First-principles data

Within r2SCAN+rVV10, Sb2TeSe2 (C2/m) is found to have an energy of formation of -0.23 eV per atom.
cubic AlZr4N3 (Pm-3m) was studied in r²SCAN, where its energy of formation equals -0.99 eV per atom.